Computed values

We ran r2SCAN meta-GGA on BiPd2Se3 (P-3m1) and found that its DOS(EF) (with SOC) is 0.46 per eV per atom. When Au2 Ga3 Mg1 (Immm) is calculated with r2SCAN meta-GGA, the DOS(EF) (with SOC) is 0.26 per eV per atom. We ran r2SCAN meta-GGA on Au1 Pt1 Ti2 (P4/mmm) and found that its DOS(EF) (with SOC) is 0.71 per eV per atom. We ran r2SCAN meta-GGA on Hf1 N1 Ti4 (C2/c) and found that its DOS(EF) (with SOC) is 0.60 per eV per atom and its cohesive energy with SOC is 5.60 eV per atom. We ran r²SCAN+rVV10 on SrAlI (R3m) and found that its DOS(EF) (with SOC) is 0.15 per eV per atom. We ran r2SCAN meta-GGA on Ba2 Ga1 Sn2 (Amm2) and found that its DOS(EF) (with SOC) is 0.43 per eV per atom. When Zr6NbBi2 (P-62m) is calculated with r2SCAN meta-GGA, the DOS(EF) (with SOC) is 0.80 per eV per atom. When As4 Hf1 Ni2 Pd2 Ti2 (Pm) is calculated with r2SCAN meta-GGA, the DOS(EF) (with SOC) is 0.13 per eV per atom. When Ba2 Ce1 Se6 U1 (P2_1/c) is calculated with r²SCAN+rVV10, the DOS(EF) (with SOC) is 0.68 per eV per atom. We ran r2SCAN meta-GGA on Fe3 Ni4 Pt1 (Pmma) and found that its DOS(EF) (with SOC) is 0.53 per eV per atom and its cohesive energy with SOC is 4.79 eV per atom. When Sr2Au6Ga (Fm-3m) is calculated with r2SCAN meta-GGA, the DOS(EF) (with SOC) is 0.29 per eV per atom. We ran r2SCAN meta-GGA on C4 Fe1 Yb2 (Ibam) and found that its DOS(EF) (with SOC) is 1.03 per eV per atom. We ran r2SCAN meta-GGA on Nb1 Sb2 V5 (P-4m2) and found that its DOS(EF) (with SOC) is 0.40 per eV per atom. We ran r2SCAN meta-GGA on Er3 Pt1 (Pnma) (remark: 4f levels left out) and found that its DOS(EF) (with SOC) is 0.95 per eV per atom. When Ga2 La1 Pt2 Sr1 (P-3m1) is calculated with r2SCAN meta-GGA, the DOS(EF) (with SOC) is 0.57 per eV per atom. When As1 La4 Sb2 Se1 (P2/m) is calculated with r²SCAN+rVV10, the DOS(EF) (with SOC) is 0.29 per eV per atom. When C1 Ta2 Zn1 (P6_3/mmc) is calculated with r2SCAN meta-GGA, the DOS(EF) (with SOC) is 0.17 per eV per atom and the cohesive energy with SOC is 6.48 eV per atom. When Ag1 Pd1 Rh1 Sn1 (F-43m) is calculated with r2SCAN meta-GGA, the DOS(EF) (with SOC) is 0.57 per eV per atom. We ran r2SCAN meta-GGA on TiWCr4 (F-43m) and found that its DOS(EF) (with SOC) is 0.89 per eV per atom and its cohesive energy with SOC is 4.22 eV per atom. When Hf1 Se4 U1 (C2/m) is calculated with r²SCAN+rVV10, the DOS(EF) (with SOC) is 0.37 per eV per atom. When Au4 La2 Sn1 Zn3 (P-4m2) is calculated with r2SCAN meta-GGA, the DOS(EF) (with SOC) is 0.50 per eV per atom. When Ir1 Nb14 W1 (Cmmm) is calculated with r2SCAN meta-GGA, the DOS(EF) (with SOC) is 0.96 per eV per atom and the cohesive energy with SOC is 6.55 eV per atom. When N6 Nd3 Pr2 Pu1 (C2/m) is calculated with r2SCAN meta-GGA, the DOS(EF) (with SOC) is 0.35 per eV per atom. We ran r2SCAN meta-GGA on Ba1 Ca1 Pd4 Sn2 (P-6m2) and found that its DOS(EF) (with SOC) is 0.53 per eV per atom. When Be2 Cu1 Pt3 (P4/mmm) is calculated with r2SCAN meta-GGA, the DOS(EF) (with SOC) is 0.25 per eV per atom and the cohesive energy with SOC is 5.08 eV per atom. We ran r2SCAN meta-GGA on Tl3Mn2ScSe6 (C2/m) and found that its DOS(EF) (with SOC) is 0.38 per eV per atom. We ran r2SCAN meta-GGA on Au2 Ba8 In3 (Cmmm) and found that its DOS(EF) (with SOC) is 0.93 per eV per atom. We ran r2SCAN meta-GGA on Hf2 In1 Zn1 (I4/mmm) and found that its DOS(EF) (with SOC) is 0.68 per eV per atom. When Ge4 Pt2 Sr3 (C2/m) is calculated with r2SCAN meta-GGA, the DOS(EF) (with SOC) is 0.38 per eV per atom. We ran r2SCAN meta-GGA on Bi2 Cr1 Hf3 Zr3 (P-62m) and found that its DOS(EF) (with SOC) is 0.58 per eV per atom. When YCuSn (P63mc) is calculated with r2SCAN meta-GGA, the DOS(EF) (with SOC) is 0.12 per eV per atom. When Ir1 Ni1 Rh2 (Pmmm) is calculated with r2SCAN meta-GGA, the DOS(EF) (with SOC) is 1.14 per eV per atom and the cohesive energy with SOC is 5.37 eV per atom.